DFT results

Cu (111), bare, reaction HfCp(NMe2)3 → Hf(C5H5)(NMe2)2* + NMe2* (HfCp(NMe2)3 = (cyclopentadienyl)tris(dimethylamido)hafnium) at a full inhibitor layer of butanethiol (bound by BuSH → C4H9S* + ½ H2; 6.1 per nm²), less one molecule per cell,, lateral cell area: 1.48 nm² by r²SCAN+rVV10 (remark: not checked against measurements; a surface atom is drawn up, over an unknown barrier; from a constrained structure, not a true saddle; its electronic state is in doubt) → transition-state energy (relative to the separated reactants) 3.44 eV, activation barrier (from the adsorbed state) 4.21 eV, shift of the transition-state energy by the inhibitor (inhibited less uninhibited surface, each at its best site) 4.22 eV
amorphous TiO2 with 4.1 OH/nm², reaction [C6H6N]* + TiCl4 → Cl* + [C6H6N]TiCl3 at a full inhibitor layer of aniline (bound by aniline + OH* → C6H6N* + H2O; 2.7 per nm²), lateral cell area: 1.46 nm² by r²SCAN+rVV10 (remark: not checked against measurements; a lower path may exist; from a constrained structure, not a true saddle; one patch of a glass that a learned potential made; the products lie above the transition state; the top may be a constrained point on the way into the layer) → transition-state energy (relative to the separated reactants) -0.63 eV
gaseous GeCl2(OMe)⁻, singlet, anion of: dichloro(methoxo)germanium by ωB97X-D3(BJ) → Ge-Cl distance (center to ligand) 2.336 Å, Ge-O distance 1.825 Å, Cl-Ge-Cl angle 96 degrees, Cl-Ge-O angle 97 degrees
gaseous Co(SiCl3)(CO)2, name: dicarbonyl(trichlorosilyl)cobalt by ωB97M-V//ωB97X-D3(BJ) (remark: a ground state's spin is unsure; spin-contaminated) → change in the cation's energy on relaxing from the neutral's geometry -1.16 eV, change in the anion's energy on relaxing from the neutral's geometry -0.98 eV